Crystal; Case; Theory; Minimum nonbonded H(ads)···Se(surf) distance [Å]
SiH2(NEt2)2 adsorbed on a free monolayer of WSe2; adsorbed without dissociation, 0.66/nm²; r2SCAN+rVV10; 3.01